Simulation summary

monoclinic Cu2S3Se (Pm) by r2SCAN -> imaginary part of the interband dielectric function at 3 eV 6.0, imaginary part of the interband dielectric function at 5 eV 5.5